Calculated properties

Within r2SCAN, HfTiSn2C4 (space group P3m1) is found to have a lattice constant a of 3.522 Å, a lattice constant c of 11.43 Å, a density of 6.925 g/cm³ and a mean distance to the nearest neighbour of 2.123 Å.
Within BEEF-vdW, hexagonal close-packed Sn is found to have a resistivity times mean free path, ρλ (along c) of 6.674 10⁻¹⁶ Ω m².
Within r2SCAN, SnHfSiGeO₇ (space group P1) (-2.4% uniaxial strain along [001]) is found to have a longest distance from O to its first shell of neighbours of 1.770 Å and a mean transverse strain of 0.629 %.
Within PBEsol, galena (PbS) (space group Fm-3m) (remark: doubtful: the gap is so narrow that the bands may be inverted) is found to have a hole mass (harmonic mean over directions) of 0.097 m_e. Experimentally, it has a hole mass of 0.1 m_e (approximate).